Computed values

Within HISS, Ba2MgIn3 (Cm, No. 8) is found to have a computed Eg of 0.00 eV.
Within r²SCAN, Cu4AlGaS6 (Cm, No. 8) (-1.2% (001) biaxial strain) is found to have a computed Eg of 0.00 eV.
Within r²SCAN, ZrSb2 (P4/nmm) is found to have a computed Eg of 0.00 eV.
Within LDA, Ru2AgCu5 (P4/mmm, No. 123) is found to have a computed Eg of 0.00 eV.
InOCl (Pmmn, No. 59) was studied in r2SCAN+D3(BJ), where its computed Eg equals 3.08 eV.
Cs3KAu2Bi2 (Pm, No. 6) was studied in HSE06, where its computed Eg equals 1.23 eV.
Within HSE06, InAl3B2As6 (P3m1, No. 156) is found to have a computed Eg of 0.00 eV.
In2CuGa3O6 (C2/m, No. 12) (+3% biaxial (001) strain at constant perpendicular cell length) was studied in HSE06, where its computed Eg equals 0.00 eV.
Within LDA, ZrSnS3Te (P3m1, No. 156) is found to have a computed Eg of 0.00 eV.
AgTl2AlF6 (Fm-3m, No. 225) was studied in DD-RSH-CAM, where its computed Eg equals 6.96 eV.
Within EV93, θ-MnN (I4/mmm) (+1.5% uniaxial strain along [110]) is found to have a computed Eg of 0.00 eV.
Within r²SCAN, NbMo2Si6 (C222, No. 21) is found to have a computed Eg of 0.00 eV.
Within v2-sregTM, Ge4S3Se3Te2 (P3m1, No. 156) (same cell size and shape as Sn4S3Se3Te2) is found to have a computed Eg of 0.00 eV.
CsRb2InBrCl3 (Pm, No. 6) was studied in r2SCAN+rVV10, where its computed Eg equals 3.63 eV.
Within HSE06, Rb4AuI2Cl (P2/m) (on the lattice of Cs4AuI2Cl) is found to have a computed Eg of 3.91 eV.
Within PBEsol, BaTiIrIn (F-43m) is found to have a computed Eg of 0.00 eV.
Zn2SiGeSb4 (I-4, No. 82) was studied in HISS, where its computed Eg equals 1.01 eV.
When AgAlO2 (Pna21) is measured, the band gap is 2.95 eV (orthorhombic β). beta-AgAlO2 was studied in DD-RSH-CAM, where its computed Eg equals 3.98 eV.
NbPt5 (P2/m, No. 10) was studied in HSE06, where its computed Eg equals 0.00 eV.
La3YSc4S12 (Pm, No. 6) was studied in DSH, where its computed Eg equals 3.38 eV.
Within evGW0@r2SCAN, Li2BiIO6 (Fm-3m, No. 225) is found to have a computed Eg of 3.03 eV.
Within HSE06, Pb4Ge3Sn (P3m1, No. 156) is found to have a computed Eg of 0.00 eV.
Ta2W3Ni (R-3m) was studied in HSE03+SOC, where its computed Eg equals 0.00 eV.
Ca6Se3O2 (C2/m, No. 12) (+1% (001) biaxial strain) was studied in r2SCANh, where its computed Eg equals 0.78 eV.